crystal	symmetry	theory	result	experiment
Cs3K7Zn4Sn4Te17	R3m	r²SCAN+rVV10	magnetic moment 0.0 μB per atom	-
Ta2SrSi4O14	Pc, no. 7	r²SCAN	shear modulus 56 GPa; Young's modulus 138 GPa	-
CaBeAlSiAs	P3m1	r²SCAN	formation energy -0.5 eV per atom	-
intermetallic Cu3Sn	P6_3/mmc, no. 194	r²SCAN+rVV10	density 9.28 g/cm³; energy above competing phases 13 meV/atom; cohesive energy 3.96 eV/atom; states at Fermi level 0.24 per eV per atom	Cu3Sn (orthorhombic Cu3Ti type, Pmmn): density 8.9 g/cm³